Simulation summary

PET-OMat-S (machine-learned potential) run on ordered GaTe0.5Se0.5, ultrathin sheet finished: alloy formation energy referenced to the corresponding GaTe and GaSe sheets = 10.86 meV per atom